DFT results

| compound | space group | system | functional | result |
|---|---|---|---|---|
| zirconium(IV) telluride (ZrTe2) | P-3m1, trigonal | - | LDA | density of states within about 0.2 eV of the Fermi level 0.334 states/eV per atom; mean Fermi velocity 5.468 10⁵ m/s |
| aluminum(III) oxide (Al2O3) | - | slab cut parallel to the (100) plane, thickness ≈ 12 Å, Ga substituted for the outermost Al | PBEsol | mean distance to the nearest neighbour 1.799 Å; height between the outermost atoms 9.748 Å; distance from a replaced site to the nearest atom of the rest of the film 1.915 Å |